LuPdAs (space group P-62m) by a learned potential, quasi-harmonic to first order, on a structure that the potential relaxed and DFT didn't → αc (300 K, MLIP) 9.9 ppm/°C
Zn(SeCN)2 (space group I-4) by r2SCAN meta-GGA → high-frequency dielectric constant ε∞ 3.62
Pb2HgO2Cl2 (space group C2/m) by rev-vdW-DF2 → magnetic moment per atom 0.0 μB/atom
CaAuZn2P2 (space group P63/mmc), wavelength: 633, thickness: 10 by GGA-PBEsol → smallest eigenvalue of the plasma frequency tensor 2.13 eV, spectral width of the transparent region above the lowest plasmon frequency 0.36 eV, reflectance (633 nm) 39 %, plasmonic figure of merit −ε′/ε″ at 633 nm 0.00, perceptual lightness L* 72, CIELAB a* -3